First-principles data

- Cd4Zn4SbSe5Te2 [P1], close dopant pair: DFT (LDA) (remark: doubtful: it includes the strain energy of another functional's geometry) E_int of the pair (< 0 for attraction) -0.933 eV
- Ti2Sn2AsSe7 [Cm], close dopant pair: PBE+D3(BJ) E_int of the pair (< 0 for attraction) -0.474 eV
- Zn16Ga2Se3S6Te9 [P1], close dopant pair: DFT (r2SCAN) (remark: doubtful: it includes the strain energy of another functional's geometry) E_int of the pair (< 0 for attraction) -0.759 eV
- CoRu7Ge4Si4 [P1], far pair: DFT (LDA) (remark: doubtful: it includes the strain energy of another functional's geometry) E_int of the pair (< 0 for attraction) -0.063 eV
- Cd3Ag2Hg10Te15 [P1], close pair: DFT (r2SCAN) (remark: doubtful: the reference from which the result counts may be unsound) E_int of the pair (< 0 for attraction) 0.065 eV
- In8RuP6As3 [Cm], dopants on mutually distant sites: DFT (PBE) (remark: doubtful: it includes the strain energy of another functional's geometry) E_int of the pair (< 0 for attraction) -0.204 eV
- Zr4Nb2CN5 [P2/m], close dopant pair: SevenNet-l3i5 (machine-learned potential) E_int of the pair (< 0 for attraction) 0.056 eV
- Pd2Ga9Pb [P1], intermediate pair configuration: DFT (PBEsol) E_int of the pair (< 0 for attraction) -0.869 eV
- AlGe10Si [P1], middle pair: GFN1-xTB (tight binding) E_int of the pair (< 0 for attraction) 0.052 eV
- Sc9Al9S2N16 [P31m], dopants on mutually distant sites: MACE-MPA-0 (machine-learned potential) E_int of the pair (< 0 for attraction) -0.560 eV
- Li7ZnSi4 [R-3m], dopants on mutually distant sites: DFT (PBEsol) (remark: doubtful) E_int of the pair (< 0 for attraction) 0.092 eV
- Sn2Pt2S2SbSe5 [Cm], dopants on mutually distant sites: DFT (LDA) (remark: doubtful: it includes the strain energy of another functional's geometry) E_int of the pair (< 0 for attraction) 0.820 eV